r²SCAN+rVV10 with HSE06 band edges run on rhombohedral dibismuth tritelluride (R-3m), K(Bi), dopant-favourable growth limit, (Δμ_K, Δμ_Bi) = (-2.24, -0.67) eV with respect to the elements (remark: not checked against measurements) finished: formation energy E_f of the defect with charge 0 for a Fermi level at the top of the valence band = 1.52 eV, formation energy E_f of the defect with charge -2 for a Fermi level at the top of the valence band = 1.60 eV, formation energy for E_F in the middle of the band gap = 0.76 eV